DFT (PBE) predicts that Sr2NH [R-3m] has a ΔE$_{f}$ of -0.62 eV atom⁻¹.
mBJ gives Ba3Ti2PbO9 [Amm2] (at 8 GPa) (remark: doubtful) a harmonic mean of the directional hole effective masses of 1.721 m_e.
DFT (PBEsol) gives L10 AuAg [P4/mmm] (+1% uniaxial strain along [100]) a DOS within ~0.2 eV of E$_{F}$ of 0.279 states/eV per atom, an average band velocity magnitude at E$_{F}$ of 12.40 10⁵ m/s, an E(ε) − E(0) of 0.287 meV per atom and an axial stress under uniaxial loading (tensile positive) of 0.653 GPa.
r2SCAN meta-GGA gives zinc-blende Si$_{0.5}$Ge$_{0.5}$ (at 4 GPa) a polycrystalline shear modulus in the Voigt-Reuss-Hill approximation of 66.50 GPa, a modulus of elasticity (Hill average) of 163.8 GPa, a C11 of 167.3 GPa, a C12 of 68.83 GPa and a C44 of 81.32 GPa.
vdW-DF-C09 gives InGaN2 [P3m1] (at 8 GPa) a lowest ω$_{opt}$(Γ) (< 0 if imaginary) of 95.72 cm-1.
r²SCAN+rVV10 predicts that NaLaW2O8 [I-4] has a harmonic mean of the directional hole effective masses of 2.507 m_e.
DFT (PBEsol) predicts that TiHI [P6$_{3}$/mmc] (remark: without LO-TO splitting) has a top zone-centre optical mode of 2077 cm-1.
DFT (PBE) gives Zn2SeTe [P3m1] a ΔE$_{f}$ of -0.55 eV atom⁻¹.